Calculated properties

[HISS] vacant Ge site near the interface between a pseudomorphic Si0.75Ge0.25 layer and its Si(001) substrate, Si0.75Ge0.25 side of interface 1, d = 7.6 Å, NN = 2 Ge + 2 Si (remark: one site in one model; shallow levels aren't counted; a nearby site is lower; a lower state of another sort isn't counted): stable charge state at the VBM of Si0.75Ge0.25 = 1 e, thermodynamically stable charge state at EF = E_CBM in Si0.75Ge0.25 = -2 e